compound  case  method  remark  result
amorphous HfO2 slab terminated by 6.7 F per nm²  reaction F* + HfCl4 → Cl* + HfFCl3 at a full inhibitor layer of aniline (bound by aniline → aniline*; 3.3 per nm²), 1.19 nm² cell, gas at 10 Pa  transition-state theory on ωB97M-V//r2SCAN+rVV10  not checked against measurements; from a constrained structure, not a true saddle; one patch of a glass that a learned potential made; the slab has a lower form; the top may be a constrained point on the way into the layer; with estimated vibrations  log10 of the net rate per site in s⁻¹ at 150 °C, for this reaction in the absence of competing ones 0.4; log10 of the net rate per site in s⁻¹ at 250 °C, for this reaction in the absence of competing ones 0.1; log10 of the net rate per site in s⁻¹ at 350 °C, for this reaction in the absence of competing ones 0.0
clean (100) surface of TiN  reaction [C2H5S2]* + Ru(tmm)(CO)3 → [C2H5S2]Ru(tmm)(CO)2* + CO (Ru(tmm)(CO)3 = tricarbonyl(trimethylenemethane)ruthenium) at a full inhibitor layer of 1,2-ethanedithiol (bound by ethanedithiol → C2H5S2* + ½ H2; 3.4 per nm²), less one molecule per cell,, 1.78 nm² cell  r2SCAN+rVV10  not checked against measurements; other bonds change too; the reference layer relaxed to a lower form  reaction energy from the separated reactants to the adsorbed products -0.17 eV; ΔE_rxn (separated reactants → separated products) 0.05 eV